ordered AlGaSe0.25S0.25Te2.5 (P1) by PET-OMAD-S (machine-learned potential) -> isotropic shear modulus μ (Hill approximation) 17.80 GPa, VRH-averaged elastic modulus E 43.66 GPa, highest Gamma-point phonon wavenumber of the calculated cell 378.7 1/cm, Al2Ga2STe5–Al2Ga2SeTe5 mixing energy (Cm endmembers as reference) -0.325 meV atom⁻¹, Hill-averaged Poisson ratio 0.226, longitudinal wave velocity of the polycrystalline aggregate 3.170 km s⁻¹
ordered Cs0.5Na2Li0.5Bi (P3m1) by GGA-PBEsol -> isotropic shear modulus μ (Hill approximation) 6.00 GPa, VRH-averaged elastic modulus E 15.57 GPa, elastic modulus C11 29.54 GPa, elastic modulus C12 15.09 GPa, elastic modulus C13 6.11 GPa, elastic modulus C33 14.15 GPa
TaNb2WC4 (R3m) by PET-OMat-S (machine-learned potential) -> isotropic shear modulus μ (Hill approximation) 165.4 GPa, VRH-averaged elastic modulus E 420.5 GPa, elastic modulus C11 520.8 GPa, elastic modulus C12 187.8 GPa, elastic modulus C13 215.2 GPa, elastic modulus C33 480.6 GPa
ordered Cd0.8Zn0.2Se (I-4) by PET-OMat-S (machine-learned potential) -> isotropic shear modulus μ (Hill approximation) 17.68 GPa, VRH-averaged elastic modulus E 47.05 GPa, elastic modulus C11 65.33 GPa, elastic modulus C12 34.10 GPa, elastic modulus C13 39.12 GPa, elastic modulus C33 60.65 GPa
AuPd3Sr4Zn4 (Pm) by PET-OMat-S (machine-learned potential) -> isotropic shear modulus μ (Hill approximation) 19.17 GPa, VRH-averaged elastic modulus E 50.87 GPa, highest Gamma-point phonon wavenumber of the calculated cell 148.7 1/cm, SrPdZn–SrAuZn mixing energy (Pnma endmembers as reference) 4.609 meV atom⁻¹, Hill-averaged Poisson ratio 0.327, longitudinal wave velocity of the polycrystalline aggregate 3.337 km s⁻¹
Cd6SSe5 (P31m) by r²SCAN -> isotropic shear modulus μ (Hill approximation) 15.18 GPa, VRH-averaged elastic modulus E 41.58 GPa, elastic modulus C11 74.58 GPa, elastic modulus C12 45.54 GPa, elastic modulus C13 38.74 GPa, elastic modulus C33 84.01 GPa
Y4Ag4Se3STe4 (Cm) by MACE-MPA-0 (machine-learned potential) -> isotropic shear modulus μ (Hill approximation) 14.14 GPa, VRH-averaged elastic modulus E 38.84 GPa, highest Gamma-point phonon wavenumber of the calculated cell 252.2 1/cm, YAgSeTe–YAgSTe mixing energy (R-3m endmembers as reference) 1.916 meV atom⁻¹, Hill-averaged Poisson ratio 0.374, longitudinal wave velocity of the polycrystalline aggregate 3.439 km s⁻¹
Pd6Sb2Sn (P-62m) by PET-OMat-S (machine-learned potential) -> isotropic shear modulus μ (Hill approximation) 35.77 GPa, VRH-averaged elastic modulus E 98.20 GPa, elastic modulus C11 202.6 GPa, elastic modulus C12 127.3 GPa, elastic modulus C13 108.1 GPa, elastic modulus C33 126.1 GPa
antiperovskite OSnSr3 by optPBE-vdW -> isotropic shear modulus μ (Hill approximation) 36.85 GPa, VRH-averaged elastic modulus E 87.15 GPa, elastic modulus C11 90.98 GPa, elastic modulus C12 23.12 GPa, elastic modulus C44 38.94 GPa, Hill-averaged Poisson ratio 0.182
Ti6NiAg3Al2 (I4mm) by EAM (force field) -> isotropic shear modulus μ (Hill approximation) 29.12 GPa, VRH-averaged elastic modulus E 79.20 GPa, highest Gamma-point phonon wavenumber of the calculated cell 280.6 1/cm, Ti3Ni2Al–Ti3Ag2Al mixing energy (P4/mmm endmembers as reference) 24.32 meV atom⁻¹, Hill-averaged Poisson ratio 0.360, longitudinal wave velocity of the polycrystalline aggregate 4.769 km s⁻¹
AlCuGaLaPt4 (P2/m) by PET-OMat-S (machine-learned potential) -> isotropic shear modulus μ (Hill approximation) 37.26 GPa, VRH-averaged elastic modulus E 102.0 GPa, highest Gamma-point phonon wavenumber of the calculated cell 305.5 1/cm, LaPt4CuAl2–LaPt4CuGa2 mixing energy (R-3m endmembers as reference) -0.927 meV atom⁻¹, Hill-averaged Poisson ratio 0.368, longitudinal wave velocity of the polycrystalline aggregate 3.761 km s⁻¹
Au5Bi4Cu (I4) by MACE-MPA-0 (machine-learned potential) -> isotropic shear modulus μ (Hill approximation) 12.94 GPa, VRH-averaged elastic modulus E 36.70 GPa, elastic modulus C11 98.60 GPa, elastic modulus C12 65.32 GPa, elastic modulus C13 58.36 GPa, elastic modulus C33 108.7 GPa
HfN7Ti2Zr4 (R3m) by SevenNet-l3i5 (machine-learned potential) -> isotropic shear modulus μ (Hill approximation) 124.6 GPa, VRH-averaged elastic modulus E 320.8 GPa, elastic modulus C11 408.1 GPa, elastic modulus C12 169.8 GPa, elastic modulus C13 182.2 GPa, elastic modulus C33 378.2 GPa
GaNaSi (P63/mmc) by SevenNet-0 (machine-learned potential) -> isotropic shear modulus μ (Hill approximation) 14.33 GPa, VRH-averaged elastic modulus E 37.19 GPa, elastic modulus C11 84.79 GPa, elastic modulus C12 42.77 GPa, elastic modulus C13 9.52 GPa, elastic modulus C33 31.55 GPa
ordered Mg2PdGa0.5Al0.5 (P-6m2) by PET-OMAD-S (machine-learned potential) -> isotropic shear modulus μ (Hill approximation) 39.86 GPa, VRH-averaged elastic modulus E 102.1 GPa, elastic modulus C11 148.4 GPa, elastic modulus C12 72.99 GPa, elastic modulus C13 38.13 GPa, elastic modulus C33 118.1 GPa
PtCu6 (I4/mmm) by PET-OMat-S (machine-learned potential) -> isotropic shear modulus μ (Hill approximation) 48.80 GPa, VRH-averaged elastic modulus E 132.4 GPa, elastic modulus C11 221.1 GPa, elastic modulus C12 110.2 GPa, elastic modulus C13 144.2 GPa, elastic modulus C33 159.2 GPa
Al5Sb3Se3 (Pmm2) by PET-OMAD-S+D3(BJ) (machine-learned potential) -> isotropic shear modulus μ (Hill approximation) 19.03 GPa, VRH-averaged elastic modulus E 48.68 GPa, Hill-averaged Poisson ratio 0.279
Br3Cs4H (Cmmm) by GGA-PBEsol -> isotropic shear modulus μ (Hill approximation) 5.66 GPa, VRH-averaged elastic modulus E 14.57 GPa, Hill-averaged Poisson ratio 0.288
NbW3 (Immm) by GGA-PBEsol -> isotropic shear modulus μ (Hill approximation) 129.8 GPa, VRH-averaged elastic modulus E 338.4 GPa, Hill-averaged Poisson ratio 0.304, longitudinal wave velocity of the polycrystalline aggregate 5.255 km s⁻¹, aggregate shear-wave velocity VS 2.790 km s⁻¹, θD from elastic constants 368.0 K
vacancy-ordered double perovskite Br6Rb2Ti by HSE -> isotropic shear modulus μ (Hill approximation) 5.40 GPa, VRH-averaged elastic modulus E 13.77 GPa, elastic modulus C11 15.24 GPa, elastic modulus C12 7.74 GPa, elastic modulus C44 6.89 GPa, Hill-averaged Poisson ratio 0.276
Cs4O4Ru (C2/m) by GGA-PBEsol -> isotropic shear modulus μ (Hill approximation) 11.94 GPa, VRH-averaged elastic modulus E 31.07 GPa, largest atomic spin magnetic moment 1.028 μ_B, Hill-averaged Poisson ratio 0.301, longitudinal wave velocity of the polycrystalline aggregate 2.782 km s⁻¹, aggregate shear-wave velocity VS 1.485 km s⁻¹
MnNiSe3 (R-3) by MACE-MPA-0 (machine-learned potential) (remark: not the ground state) -> isotropic shear modulus μ (Hill approximation) 25.92 GPa, VRH-averaged elastic modulus E 64.89 GPa, elastic modulus C11 94.64 GPa, elastic modulus C12 34.50 GPa, elastic modulus C13 25.45 GPa, elastic modulus C33 52.25 GPa
ordered Mg0.2Hg0.8S0.2Te0.7Se0.1 (Pm) by PET-MAD-S 1.6 (machine-learned potential) -> isotropic shear modulus μ (Hill approximation) 12.28 GPa, VRH-averaged elastic modulus E 33.44 GPa, highest Gamma-point phonon wavenumber of the calculated cell 273.6 1/cm, MgHg4SSe4–MgHg4STe4 mixing energy (R3m endmembers as reference) -8.785 meV atom⁻¹, Hill-averaged Poisson ratio 0.361, longitudinal wave velocity of the polycrystalline aggregate 2.869 km s⁻¹
Pd8Ga6SnGe (R3) by MACE-MPA-0 (machine-learned potential) -> isotropic shear modulus μ (Hill approximation) 43.50 GPa, VRH-averaged elastic modulus E 115.2 GPa, elastic modulus C11 165.8 GPa, elastic modulus C12 79.35 GPa, elastic modulus C13 80.70 GPa, elastic modulus C33 168.4 GPa